DFT-HSE06 run on SnSSe [P3m1, no. 156], P on the Se site (site 2 of 3), substitution level 1/12 (remark: doubtful: the step to a band edge, which was taken from another method's bands, may not hold here) finished: calculated gap between filled and empty levels = 0.000 eV